{"compound": "a-Si3N4 surface model with 4.3 NH2 sites and 4.3 NH sites per nm²", "system": "etch step (*N)SiF3 + HF(g) → *NH + SiF4(g) (HF breaking the last Si-N back bond; once the site has reacted with 2 HF; the site also has a dative bond to *NH2), Si site with initial bond lengths Si–F 1.61, 1.61 and 1.63 Å, Si–N 1.73 and 2.15 Å, cleavage of the 1.73 Å bond, 1.16 nm² surface cell", "method": "HSE06-D3(BJ)//r2SCAN+rVV10", "remark": "not checked against measurements; one patch of a glass that a learned potential made; one site of one small amorphous model; the surface is metastable, as it has a lower form", "adsorption energy before reaction (negative if bound) [eV]": -0.84}
{"compound": "α-quartz SiO2(10-10) with 7.6 vicinal silanol groups per nm²", "system": "reaction O-H* + SiH3(NiPr2) → O-SiH3* + HNiPr2 (first ligand exchange), surface supercell of 1.31 nm²", "method": "rev-vdW-DF2//r2SCAN+rVV10", "remark": "not checked against measurements", "adsorption energy before reaction (negative if bound) [eV]": -0.66, "reaction energy (from the separated reactants to the separated products) [eV]": -0.59, "reaction energy (from the separated reactants to the adsorbed products, before desorption) [eV]": -0.88, "desorption energy of the gaseous product [eV]": 0.29}
{"compound": "Ge(100) (2×1) surface with two H per dimer, one on each dimer atom", "system": "reaction Ge-H* + ZrCp(NMe2)3 → Ge-Zr(C5H5)(NMe2)2* + HNMe2 (ligand exchange on a hydrogen-ended surface), surface supercell of 1.28 nm²", "method": "rev-vdW-DF2//r2SCAN+rVV10", "remark": "not checked against measurements", "adsorption energy before reaction (negative if bound) [eV]": -0.58, "reaction energy (from the separated reactants to the separated products) [eV]": -0.60, "reaction energy (from the separated reactants to the adsorbed products, before desorption) [eV]": -1.05, "desorption energy of the gaseous product [eV]": 0.46}
{"compound": "Si(100)-(2×1), with one F on each dimer atom", "system": "etch step (*Si)2(*SiF)SiF + HF(g) → (*Si)2SiF2 + *SiHF (HF breaking the Si-Si dimer bond; biaxially strained by +2%), 1.23 nm² cell", "method": "HSE06-D3(BJ)//r2SCAN+rVV10", "remark": "not checked against measurements", "adsorption energy before reaction (negative if bound) [eV]": -0.33}